Compound; Symmetry; System; Method; Result
(010) AlZn2PdPt2Ti3 surface; Amm2, orthorhombic; 19.3 Å film; HSE06; density of states within about 0.2 eV of the Fermi level 0.517 states/eV per atom
TaWGeSi3; P4mm; Nb substituting for W, 1 in 4; PBEsol; density of states within about 0.4 eV of the Fermi level 0.252 states/eV per atom